Simulation summary

Crystal & Case & Functional & Remark & Vertical level above valence band of bixbyite In2O3 (charge 0 to +1) [eV] & Relaxation energy after the vertical transition from charge 0 to +1 [eV] & ΔQ between the relaxed geometries of charge states +1 and 0 [amu^½ Å] \\
\hline
interstitial hydrogen near the interface between amorphous Al$_2$O$_3$ and bixbyite In$_2$O$_3$(001) & bixbyite In$_2$O$_3$, d = 2.6 Å from interface 2, coordinated by 1 O for q = +1 and by 1 In for q = -1 & HSE06 & one site in one model; one charge is only metastable; this method missed its lab check; includes rebonding & 0.39 & 5.04 & 8.2 \\